Calculated properties

Calculations on the reaction Nb-O + H2 → Nb-H + H-O of one molecule with one Nb-O bond in Nb2O5 (amorphous) (post-reaction structure, one 3.99 Å bond selected for a low transition state, 6 O on the attacked Nb, 2 Nb on the leaving O, angles to that bond at O of 55° and 167°) with r2SCAN+rVV10 (remark: a learned potential made the glass; other bonds change too; reducing the cations instead may be far more favourable; the attacked bond doesn't fully break) yield a Bader charge on the attacked Nb atom of 2.71 e, a QTAIM charge of the leaving O atom of -1.24 e, a net Bader charge on the reacting molecule's attacking H of -0.39 e and a QTAIM charge of the transferred H atom of 0.66 e.